Computed values

MgSeO<sub>4</sub>·2H<sub>2</sub>O (No. 146)
functional: hybrid DFT (HSE06)
calculated E<sub>gap</sub>: 6.03 eV

Y7Cu16TaO32 (C2)
functional: r2SCAN+U
calculated E<sub>gap</sub>: 0.29 eV

Be<sub>4</sub>Ba<sub>4</sub>Ge<sub>19</sub> (No. 217)
functional: hybrid DFT (HSE06)
calculated E<sub>gap</sub>: 0.78 eV

GaFe<sub>2</sub>B (No. 187)
functional: DFT (r2SCAN)
calculated E<sub>gap</sub>: 0.00 eV

Pr<sub>2</sub>O<sub>2</sub>CN<sub>2</sub> (No. 164)
functional: DFT (r2SCAN)
remark: 4f levels left out
calculated E<sub>gap</sub>: 4.08 eV

AlGe<sub>2</sub>AsO<sub>8</sub> (No. 15)
functional: r2SCAN+rVV10
calculated E<sub>gap</sub>: 2.90 eV

Tl2ZnO2 (Ibam)
functional: DFT (r2SCAN)
calculated E<sub>gap</sub>: 0.74 eV

ZrSb3 (Pmc21)
functional: r2SCAN+D4
calculated E<sub>gap</sub>: 0.00 eV

PbHfO4 (P2/c)
functional: DFT (r2SCAN)
calculated E<sub>gap</sub>: 2.14 eV

NaKSbAsF<sub>10</sub> (No. 1)
functional: r2SCAN+rVV10
calculated E<sub>gap</sub>: 3.95 eV

BeZnMgTe<sub>3</sub> (No. 9)
functional: G0W0 with spin-orbit coupling
calculated E<sub>gap</sub>: 3.27 eV

Ni<sub>4</sub>Y<sub>7</sub>Sb<sub>3</sub>Te<sub>6</sub> (No. 157)
functional: hybrid DFT (HSE06)
calculated E<sub>gap</sub>: 0.45 eV